DFT results

Task: estimate the vdW-DF2 result for Ta2Ni3PdAu2 in Ibam (Ibam order with 50% unlike pairs) (remark: doubtful: it includes the strain energy of another functional's geometry).
Answer: relative energy vs. C222 ordering -6.283 meV per atom

Task: estimate the DFT-r2SCAN result for Mg<sub>2</sub>CdHg<sub>2</sub>Te<sub>5</sub> in F222.
Answer: relative energy vs. C222 ordering -2.870 meV per atom

Task: estimate the DFT-HSE06 result for Lu<sub>2</sub>Co<sub>3</sub>NiSi<sub>4</sub> in Ibam (Ibam order with 50% unlike pairs) (remark: doubtful: it includes the strain energy of another functional's geometry).
Answer: relative energy vs. C222 ordering -0.829 meV per atom

Task: estimate the DFT-r2SCAN result for In<sub>2</sub>Ga<sub>3</sub>AlAs<sub>6</sub> in P1.
Answer: relative energy vs. C222 ordering -1.145 meV per atom